Simulation summary

a-HfO2 with an OH site density of 6.7 sites/nm², bis(ethylcyclopentadienyl)ruthenium adsorbed on a full inhibitor layer of acetic acid (bound by AcOH + OH* → C2H3O2* + H2O; 6.7 per nm²), less one molecule per cell,, 1.19 nm² cell | transition-state theory on HSE06-D3(BJ)//r²SCAN+rVV10 (remark: not checked against measurements; one patch of a glass that a learned potential made; with estimated vibrations) | Arrhenius activation energy of molecular desorption at 250 °C: 0.59 eV | log10 of the rate constant for non-dissociative desorption in s⁻¹ at 150 °C: 11.2 | log10 of the rate constant for non-dissociative desorption in s⁻¹ at 250 °C: 12.5
m-ZrO2(-111) hydroxylated with 4.5 bridging OH nm⁻², MoO2Cl2 adsorbed, 1.33 nm² cell | transition-state theory on optB88-vdW//r²SCAN+rVV10 (remark: not checked against measurements; includes a rearrangement of the surface) | Arrhenius activation energy of molecular desorption at 250 °C: 2.29 eV | log10 of the rate constant for non-dissociative desorption in s⁻¹ at 150 °C: -9.2 | log10 of the rate constant for non-dissociative desorption in s⁻¹ at 250 °C: -4.0 | log10 of the rate constant for non-dissociative desorption in s⁻¹ at 350 °C: -0.5 | log10 of the rate constant for non-dissociative desorption in s⁻¹ at 450 °C: 2.0
clean TiN(100), bis(ethylcyclopentadienyl)ruthenium adsorbed on a full inhibitor layer of isopropanol (bound by iPrOH → C3H7O* + ½ H2; 5.0 per nm²), less one molecule per cell,, 1.78 nm² cell | transition-state theory on r²SCAN+rVV10 (remark: not checked against measurements; with estimated vibrations) | Arrhenius activation energy of molecular desorption at 250 °C: 0.57 eV | base-10 logarithm of the Arrhenius A factor for non-dissociative desorption in s⁻¹ at 250 °C: 18.2 | log10 of the rate constant for non-dissociative desorption in s⁻¹ at 150 °C: 11.4 | log10 of the rate constant for non-dissociative desorption in s⁻¹ at 250 °C: 12.7
bare tungsten(110), HfCl4 adsorbed on a full inhibitor layer of 1,3-diisopropylimidazol-2-ylidene (bound by IiPr → C9H15N2* + ½ H2; 1.3 per nm²), 1.48 nm² cell | transition-state theory on optB88-vdW//r²SCAN+rVV10 (remark: not checked against measurements; with estimated vibrations) | Arrhenius activation energy of molecular desorption at 250 °C: 2.09 eV | log10 of the rate constant for non-dissociative desorption in s⁻¹ at 150 °C: -6.6 | log10 of the rate constant for non-dissociative desorption in s⁻¹ at 250 °C: -1.8 | log10 of the rate constant for non-dissociative desorption in s⁻¹ at 350 °C: 1.4